Calculated properties

Pbcn-phase Hf0.75Zr0.25O2 with Mg substituting 6.25% of the cations, compensated by O vacancies at 3.12% of O sites, no applied stress, one SQS realization with cell contents Hf23Zr7Mg2O62 by GGA-PBEsol (remark: not checked against measurements) → energy relative to the polar orthorhombic Pca2_1 phase 94.8 meV per formula unit
aluminum and molybdenum co-doped o-HfO2 (Pbcn), dopant contents 6.25% Al and 3.12% Mo of cation sites, no applied stress, one SQS realization with cell contents Hf29Al2MoO64 by r²SCAN (remark: not checked against measurements) → energy relative to the polar orthorhombic Pca2_1 phase -9.6 meV per formula unit
tetragonal P42/nmc ZrO2 with Tm substituting 18.8% of the cation sites and charge-compensating vacancies on 4.69% of the O sites, no applied stress, one SQS realization with cell contents Zr26Tm6O61 by LDA (remark: the same calculation in r2SCAN+rVV10 missed its lab check; the polar phase is strongly distorted; nearer to cubic than to tetragonal) → energy relative to the polar orthorhombic Pca2_1 phase -84.1 meV per formula unit
Y,P co-doped antipolar orthorhombic Pbca HfO2 with 6.25% Y and 6.25% P on the cation sites, no applied stress, one SQS realization with cell contents Hf28Y2P2O64 by GGA-PBEsol (remark: not checked against measurements) → energy relative to the polar orthorhombic Pca2_1 phase 11.8 meV per formula unit
non-polar orthorhombic (Pbcn) Hf0.5Zr0.5O2 with La on 3.12% of the cation sites and H on 1.56% of the anion sites, stress-free, one quasi-random Zr16Hf15LaO63H cell by r2SCAN+rVV10 (remark: not checked against measurements) → energy relative to the polar orthorhombic Pca2_1 phase 87.2 meV per formula unit
P42/nmc tetragonal HfO2:(Sc,H), Sc on 3.12% of cation sites, H on 1.56% of anion sites, no applied stress, one SQS realization with cell contents Hf31ScO63H by HSE06 on r2SCAN+rVV10 geometries (remark: the same calculation in r2SCAN+rVV10 missed its lab check) → energy relative to the polar orthorhombic Pca2_1 phase 74.3 meV per formula unit
tetragonal (P42/nmc) ZrO2 with N on 1.56% and Cl on 1.56% of the anion sites, fully relaxed Zr32O62NCl supercell by LDA (remark: the same calculation in r2SCAN+rVV10 missed its lab check) → energy relative to the polar orthorhombic Pca2_1 phase 30.5 meV per formula unit
tetragonal (P42/nmc) Hf0.5Zr0.5O2 with Y on 12.5% of the cation sites and W on 6.25% of the cation sites, stress-free, one quasi-random Hf13Zr13Y4W2O64 cell by r2SCAN+rVV10 (remark: this method missed its lab check; the tetragonal cell is distorted, and is tetragonal only on average) → energy relative to the polar orthorhombic Pca2_1 phase -10.3 meV per formula unit
monoclinic (P21/c) Hf0.25Zr0.75O2 with Ga on 12.5% of the cation sites and compensating vacancies on 3.12% of the O sites, stress-free, one quasi-random Zr21Hf7Ga4O62 cell by HSE06 on r2SCAN+rVV10 geometries (remark: not checked against measurements; the polar phase is strongly distorted) → energy relative to the polar orthorhombic Pca2_1 phase -56.9 meV per formula unit
tetragonal (P42/nmc) HfO2 doped with Mg on 3.12% of the cation sites, with compensating vacancies on 1.56% and uncompensated vacancies on 1.56% of the O sites, no applied stress, one SQS realization with cell contents Hf31MgO62 by r2SCAN+rVV10 (remark: this method missed its lab check; the tetragonal cell is distorted, and is tetragonal only on average) → energy relative to the polar orthorhombic Pca2_1 phase 56.8 meV per formula unit
Ga,V co-doped antipolar orthorhombic Pbca ZrO2 with 9.38% Ga and 9.38% V on the cation sites, no applied stress, one SQS realization with cell contents Zr26Ga3V3O64 by GGA-PBEsol (remark: not checked against measurements; the polar phase is strongly distorted) → energy relative to the polar orthorhombic Pca2_1 phase 42.3 meV per formula unit
monoclinic (P21/c) Hf0.5Zr0.5O2 with La on 6.25% of cation sites and Cl on 3.12% of anion sites, no applied stress, one SQS realization with cell contents Hf15Zr15La2O62Cl2 by r²SCAN (remark: not checked against measurements) → energy relative to the polar orthorhombic Pca2_1 phase -49.4 meV per formula unit